| compound | symmetry | case | method | remark | result |
|---|---|---|---|---|---|
| La2Te2S | R-3m, #166 | under biaxial strain of -1.5% in the (0001) plane | HSE06+D3 | - | lattice parameter along the a axis 4.403 Å; lattice parameter c 31.28 Å; volumetric mass density 5.360 g/cm³; nearest-neighbor distance averaged over all atoms 3.080 Å; d_min(La–first shell) 3.072 Å; longest La–neighbour distance in the first coordination sphere 3.111 Å |
| Mo2TaC2 | R-3m, #166 | - | RPA@PBEsol | doubtful: it includes the strain energy of another functional's geometry | formation energy -0.33 eV atom⁻¹ |
| Ga5P3Se3 | Pmm2 | - | r2SCAN | - | calculated lowest direct band-gap energy E_dir 1.182 eV |
| SnIn2Hf5 | I4/mmm, #139 | - | SevenNet-l3i5 (machine-learned potential) | - | isotropic shear modulus μ (Hill approximation) 26.22 GPa; aggregate Young's modulus Y (VRH) 72.17 GPa; elastic modulus C11 121.9 GPa; elastic modulus C12 93.95 GPa; elastic modulus C13 83.66 GPa; elastic modulus C33 113.6 GPa |